DFT results

We ran r²SCAN+U on rhombohedral Fe2SiO4 in R-3, #148 and found that its rms displacement of Fe along c at 298 K is 0.070 Å, its rms thermal displacement of Fe atoms normal to the c axis at 298 K is 0.073 Å, its rms displacement of Si along c at 298 K is 0.062 Å, its rms thermal displacement of Si atoms normal to the c axis at 298 K is 0.060 Å, its rms displacement of O along c at 298 K is 0.078 Å and its rms thermal displacement of O atoms normal to the c axis at 298 K is 0.075 Å.
We ran DFT (r2SCAN) on rhombohedral RhMgBa3O6 in R-3c, #167 and found that its rms displacement of Ba along c at 298 K is 0.081 Å, its rms thermal displacement of Ba atoms normal to the c axis at 298 K is 0.079 Å, its rms displacement of Mg along c at 298 K is 0.077 Å, its rms thermal displacement of Mg atoms normal to the c axis at 298 K is 0.087 Å, its rms displacement of Rh along c at 298 K is 0.058 Å and its rms thermal displacement of Rh atoms normal to the c axis at 298 K is 0.062 Å.
When tetragonal AlAgSiSe4 in I-4, #82 is calculated with r²SCAN+rVV10, the rms displacement of Se along c at 298 K is 0.112 Å and the rms thermal displacement of Se atoms normal to the c axis at 298 K is 0.107 Å.
We ran r²SCAN+U on rhombohedral MnMg2BiO6 in R3, #146 and found that its rms displacement of Bi along c at 298 K is 0.066 Å, its rms thermal displacement of Bi atoms normal to the c axis at 298 K is 0.062 Å, its rms displacement of Mg along c at 298 K is 0.075 Å, its rms thermal displacement of Mg atoms normal to the c axis at 298 K is 0.070 Å, its rms displacement of Mn along c at 298 K is 0.057 Å and its rms thermal displacement of Mn atoms normal to the c axis at 298 K is 0.054 Å.
When monoclinic Sc2CeRb2S6 in C2/m, #12 is calculated with r²SCAN+rVV10, the Rb rms displacement from equilibrium along a, ⟨u_a²⟩^(1/2), at 298 K is 0.153 Å, the square root of the b-axis mean-square displacement of Rb at 298 K is 0.149 Å, the rms displacement of Rb along c at 298 K is 0.116 Å, the Ce rms displacement from equilibrium along a, ⟨u_a²⟩^(1/2), at 298 K is 0.084 Å, the square root of the b-axis mean-square displacement of Ce at 298 K is 0.081 Å and the rms displacement of Ce along c at 298 K is 0.105 Å.
When orthorhombic DySI in Pmmn, #59 is calculated with r²SCAN+rVV10, the Dy rms displacement from equilibrium along a, ⟨u_a²⟩^(1/2), at 298 K is 0.094 Å, the square root of the b-axis mean-square displacement of Dy at 298 K is 0.087 Å, the rms displacement of Dy along c at 298 K is 0.134 Å, the S rms displacement from equilibrium along a, ⟨u_a²⟩^(1/2), at 298 K is 0.101 Å, the square root of the b-axis mean-square displacement of S at 298 K is 0.080 Å and the rms displacement of S along c at 298 K is 0.137 Å.
When icosahedral boron arsenide (B6As) is calculated with DFT (r2SCAN), the rms displacement of B along c at 298 K is 0.058 Å, the rms thermal displacement of B atoms normal to the c axis at 298 K is 0.058 Å, the rms displacement of As along c at 298 K is 0.055 Å and the rms thermal displacement of As atoms normal to the c axis at 298 K is 0.046 Å.
We ran DFT (r2SCAN) on PrBi2O4Cl in P4/mmm and found that its rms displacement of Pr along c at 298 K is 0.094 Å, its rms thermal displacement of Pr atoms normal to the c axis at 298 K is 0.070 Å, its rms displacement of Bi along c at 298 K is 0.082 Å, its rms thermal displacement of Bi atoms normal to the c axis at 298 K is 0.080 Å, its rms displacement of O along c at 298 K is 0.100 Å and its rms thermal displacement of O atoms normal to the c axis at 298 K is 0.082 Å.